Computed values

We ran RPBE//r2SCAN+rVV10 on the reaction HfCp(NMe2)3 → Hf(C5H5)(NMe2)2* + NMe2* (HfCp(NMe2)3 = (cyclopentadienyl)tris(dimethylamido)hafnium) on clean Ru(0001) surface (1.01 nm² supercell) (remark: not checked against measurements) and found that its final-state energy with products adsorbed, relative to reactants at infinite separation is 1.63 eV.

When the reaction [C4H9O3P]H* + HfCp(NMe2)3 → [C4H9O3P]Hf(C5H5)(NMe2)2* + HNMe2 (HfCp(NMe2)3 = (cyclopentadienyl)tris(dimethylamido)hafnium) at a full inhibitor layer of butylphosphonic acid (bound by BuPO3H2 + OH* → PC4H10O3* + H2O; 3.4 per nm²) on a-SiO₂ slab with 4.1 surface OH per nm² (1.45 nm² supercell) is calculated with r2SCAN+rVV10 (remark: not checked against measurements; one patch of a glass that a learned potential made; the slab has a lower form), the final-state energy with products adsorbed, relative to reactants at infinite separation is -2.02 eV and the ΔEr for non-interacting reactants going to non-interacting products is -1.52 eV.

We ran optB88-vdW//rev-vdW-DF2 on MoI* → Mo* + I* on O-precovered Mo(110) (8.0 O/nm²) (surface cell area 1.12 nm²) (remark: this method puts whole depositions too far uphill; the layer rearranges into a higher form than its reference, and a lower one may exist) and found that its reaction energy relative to isolated adsorbed species, without coadsorbate interactions is 0.37 eV.

When the reaction C2H3O2* + H2 → AcOH + H* at a full inhibitor layer of acetic acid (bound by AcOH + OH* → C2H3O2* + H2O; 5.6 per nm²) on Cu₂O(100) with 5.6 bridging OH/nm² (model of native copper oxide) (1.43 nm² supercell) is calculated with rev-vdW-DF2//r2SCAN+rVV10 (remark: r2SCAN+rVV10 missed its lab check on layers' densities and losses; the gaseous product is hardly bound there; the reference surface relaxed to a lower form), the final-state energy with products adsorbed, relative to reactants at infinite separation is 0.66 eV.

We ran r2SCAN+rVV10//rev-vdW-DF2 on the surface step RuF₅* + AlCl₃* → AlCl₃F* + RuF₄* on the aluminum-terminated (100) face of RuAl (remark: this method puts whole depositions too far uphill) and found that its reaction energy relative to isolated adsorbed species, without coadsorbate interactions is -2.33 eV.

We ran optB88-vdW//r2SCAN+rVV10 on the reaction MoO2Cl2 → MoO2Cl* + Cl* at a full inhibitor layer of aniline (bound by aniline → C6H6N* + H*; 4.5 per nm²) on bare (001) face of TiSi₂ in the C54 structure (Strukturbericht notation) (1.57 nm² supercell) (remark: not checked against measurements; other bonds change too; the slab has a lower form) and found that its final-state energy with products adsorbed, relative to reactants at infinite separation is -0.79 eV.

We ran RPBE//rev-vdW-DF2 on the reaction MoH2Cp2* → MoHCp2* + H* on Si-terminated tetragonal MoSi2(112) (remark: this method puts whole depositions too far uphill) and found that its reaction energy relative to isolated adsorbed species, without coadsorbate interactions is -0.46 eV.

When Rh(CH₃C(CH₂)CH₃)(PF₃)₂(ad) → Rh(PF₃)₂(ad) + CH₃C(CH₂)CH₃(ad) on RhAl(110) (Al/Rh termination) is calculated with RPBE//rev-vdW-DF2 (remark: this method puts whole depositions too far uphill; a bond is so stretched that an adsorbate may be little more than its pieces), the reaction energy relative to isolated adsorbed species, without coadsorbate interactions is -0.46 eV.

When CHC* → CH* + C* on Si-terminated NbSi₂(101̄2) is calculated with r2SCAN+rVV10//rev-vdW-DF2 (remark: not checked against measurements), the reaction energy relative to isolated adsorbed species, without coadsorbate interactions is 0.43 eV.

When the reaction Mo(NH2)(OH)* → Mo(NH2)* + OH* on Mo/N-terminated β-Mo2N(001) is calculated with rev-vdW-DF2 (remark: this method puts whole depositions too far uphill; the program warned about an electronic state), the reaction energy relative to isolated adsorbed species, without coadsorbate interactions is 1.08 eV.

We ran r2SCAN+rVV10//rev-vdW-DF2 on the carbon-depositing step COH* → OH* + C* on the (211) face of rhodium (remark: not checked against measurements; the slab's lower magnetic state isn't used) and found that its reaction energy relative to isolated adsorbed species, without coadsorbate interactions is -0.74 eV.

We ran RPBE//rev-vdW-DF2 on the reaction Co(EtCp)* + O* → Co(cyclo[C(CHCH3)CHCHCHCH])* + OH* on Co(0001) (remark: this method puts whole depositions too far uphill) and found that its reaction energy relative to isolated adsorbed species, without coadsorbate interactions is 1.18 eV.

When the surface reaction CH₂CHCCH(ads) + O(ads) → CHCHCCH(ads) + OH(ads) on Ir(211) is calculated with RPBE//rev-vdW-DF2 (remark: not checked against measurements), the reaction energy relative to isolated adsorbed species, without coadsorbate interactions is 0.23 eV.

When the reaction Al(CH3CH(CH2)CH3)2(acac)* → Al(CH3CH(CH2)CH3)(acac)* + CH3CH(CH2)CH3* on Al-terminated θ-CuAl2(001) (acac: acetylacetonate) is calculated with RPBE//rev-vdW-DF2 (remark: this method puts whole depositions too far uphill), the reaction energy relative to isolated adsorbed species, without coadsorbate interactions is -0.65 eV.

When the reaction CH3CH2CH3* → CH3CH2CH2* + H* on Si-terminated CoSi2(111) is calculated with r2SCAN+rVV10//rev-vdW-DF2 (remark: not checked against measurements), the reaction energy relative to isolated adsorbed species, without coadsorbate interactions is -0.32 eV.

We ran rev-vdW-DF2 on r2SCAN+rVV10 geometries on the reaction Zn-O + HF → Zn-F + H-O of one molecule with one Zn-O bond in amorphous InGaZnO4 (at one 1.97 Å bond picked as typical, with the attacked Zn bonded to 5 O, and the leaving O to 1 Ga, 1 Zn and 1 In at angles of 99° and 126° to the bond) (remark: the same calculation in r2SCAN+rVV10 missed its lab check on reaction energies; a learned potential made the glass; other bonds change too; the search is unsure in glasses with a metal; the molecule falls apart with no barrier; the attacked bond doesn't fully break; includes a lasting rearrangement of the glass) and found that its energy of the product minus that of the free molecule plus the empty glass is 0.06 eV.

We ran rev-vdW-DF2 on r2SCAN+rVV10 geometries on the reaction Si-CH3 + HCl → Si-Cl + CH4 of one molecule with one Si-CH3 bond in hydrogenated amorphous silicon carbide (SiC:H) with 42% H (modelled as Si40C44H60) (at one 1.88 Å bond picked for a low transition state and as typical, with the attacked Si bonded to 4 C, and the leaving C to 3 H and 1 Si at angles of 106°, 108° and 120° to the bond) (remark: the same calculation in r2SCAN+rVV10 missed its lab check on reaction energies; the glass is a bond-switching model) and found that its reaction energy (relative to the gas-phase molecule and pristine glass, by-product in the gas phase, negative if exothermic) is -1.25 eV.

We ran optB88-vdW//rev-vdW-DF2 on the reaction CHCHCC* → CHCC* + CH* on Cu(111) (remark: not checked against measurements) and found that its reaction energy relative to isolated adsorbed species, without coadsorbate interactions is 1.63 eV.

When the reaction N-H* + N-Si(SiCl3)Cl2* → (N)2Si(SiCl3)Cl* + HCl (later ligand exchange; following N-H* + Si2Cl6 → N-Si(SiCl3)Cl2* + HCl; the grafted Si is bonded to one NH of the surface; SiCl3 = trichlorosilyl) on (0001) surface of β-Si₃N₄ covered by 6.0 NH₂ and 6.0 NH per nm² (1.50 nm² surface cell) is calculated with ωB97M-V//r2SCAN+rVV10 (remark: not checked against measurements), the reaction energy including product desorption, at the best site found is 0.71 eV.

When the reaction Ti(CH3CH(CH3)O)4(NH3)* → Ti(CH3CH(CH3)O)4(NH2)* + H* on N/Ti-terminated TiN(100) is calculated with r2SCAN+rVV10//rev-vdW-DF2 (remark: this method puts whole depositions too far uphill), the reaction energy relative to isolated adsorbed species, without coadsorbate interactions is -0.18 eV.

When surface decomposition of CHOH* to COH* + H* on the Si termination of Mo₃Si(110) is calculated with optB88-vdW//rev-vdW-DF2 (remark: not checked against measurements), the reaction energy relative to isolated adsorbed species, without coadsorbate interactions is 0.58 eV.

We ran RPBE//rev-vdW-DF2 on Hf(CH₂)_ads → Hf_ads + CH₂_ads on Hf/N-terminated HfN(100) (remark: this method puts whole depositions too far uphill; the program warned about an electronic state) and found that its reaction energy relative to isolated adsorbed species, without coadsorbate interactions is 1.48 eV.

We ran HSE06-D3(BJ)//r2SCAN+rVV10 with a CCSD(T) cluster correction on the reaction SiCl3* + H* → SiCl2* + HCl(g) (elimination from an adsorbed fragment; the group's Cl leaves with the other site's H, and its Si atom bonds to that site) at two bonded surface atoms (Si-SiCl3 and Si-H) on otherwise saturated H/Si(110) surface (1.25 nm² supercell) (remark: not checked against measurements) and found that its energy of the separated products relative to the initial state is 2.57 eV, its reaction energy (to the adsorbed products, before desorption) is 2.42 eV and its volatile by-product desorption energy is 0.15 eV.

We ran rev-vdW-DF2//r2SCAN+rVV10 on the reaction Si2H6 → SiH2(SiH3)* + H* (opening one of the surface's Si-Ge bonds) on 2×1 reconstruction of the Si₀.₅Ge₀.₅ (100) surface terminated with one chlorine per dimerized atom (1.22 nm² supercell) (remark: not checked against measurements; one random arrangement of the alloy) and found that its energy of the adsorbed products relative to the separated reactants, with surface annealing is 0.27 eV.

We ran optB88-vdW//rev-vdW-DF2 on the reaction SiCl2OCH(CH2N(CH3)2)(CH3)* → dmap* + SiCl2* on Ni/Si-terminated NiSi(010) (axes b < a < c) (dmap: 1-dimethylamino-2-propoxide) (remark: not checked against measurements; the surface itself rearranges) and found that its reaction energy relative to isolated adsorbed species, without coadsorbate interactions is -0.29 eV.

We ran r2SCAN+rVV10 on the etch step *PtCl2 + *Cl → PtCl3(g) (the Pt is an adatom, and takes Cl from the terrace) on Cl-covered Pt(111) (0.9 Cl atoms per nm² on the terrace) (1.07 nm² surface cell) (remark: not checked against measurements; its electronic state is in doubt) and found that its ΔE to the adsorbed final state, prior to desorption is 0.12 eV.

We ran r2SCAN+rVV10//rev-vdW-DF2 on Ta(CH₃)₂NCl₂* → Ta(CH₃)NCl₂* + CH₃* on TaN(101̄1) (ε phase, N-term.) (remark: this method puts whole depositions too far uphill) and found that its reaction energy relative to isolated adsorbed species, without coadsorbate interactions is -1.03 eV.

When the reaction NH2* + BuSH → SBu* + NH3 (BuSH = butanethiol) on amorphous Si2N2O with 1.7 NH2, 3.4 OH and 3.4 NH per nm² (1.18 nm² cell) is calculated with optB88-vdW//r2SCAN+rVV10 (remark: not checked against measurements; its edge-sharing tetrahedra may be unusually reactive; one patch of a glass that a learned potential made; the slab has a lower form), the ΔEr for non-interacting reactants going to non-interacting products is -0.31 eV.

We ran rev-vdW-DF2//r2SCAN+rVV10 on the reaction [C5H7O2]* + MoCl5 → Cl* + [C5H7O2]MoCl4* at a full inhibitor layer of acetylacetone (enol) (bound by Hacac + OH* → C5H7O2* + H2O; 3.1 per nm²), less one molecule per cell, on a-Ta₂O₅ slab with 4.7 surface OH per nm² (1.27 nm² supercell) (remark: not checked against measurements; in the adsorbed product the ligand only bridges to the surface; one patch of a glass that a learned potential made; the slab has a lower form) and found that its final-state energy with products adsorbed, relative to reactants at infinite separation is -0.76 eV.

We ran optB88-vdW//rev-vdW-DF2 on AlH(CH₃)₂Cl(a) → AlH(CH₃)Cl(a) + CH₃(a) at the Al-terminated Al₃Ta(110) surface (remark: this method puts whole depositions too far uphill) and found that its reaction energy relative to isolated adsorbed species, without coadsorbate interactions is -0.23 eV.

When the reaction OH* + pyrrole → NC4H4* + H2O on a-HfO₂ slab with 6.7 surface OH per nm² (1.19 nm² supercell) is calculated with HSE06-D3(BJ)//r2SCAN+rVV10 (remark: not checked against measurements; one patch of a glass that a learned potential made), the final-state energy with products adsorbed, relative to reactants at infinite separation is -0.44 eV, the ΔEr for non-interacting reactants going to non-interacting products is 0.53 eV, the ΔE_rxn (separated reactants → separated products, surface annealed) is 0.02 eV and the energy required to desorb the gaseous product is 0.97 eV.

When the reaction Be (adatom) + Al (top layer) → Be (top layer) + Al (adatom) (an adatom's exchange into the top layer) on clean (101̄0) face of AlN (1.23 nm² surface cell) is calculated with r2SCAN+rVV10 (remark: not checked against measurements), the reaction energy is -0.52 eV.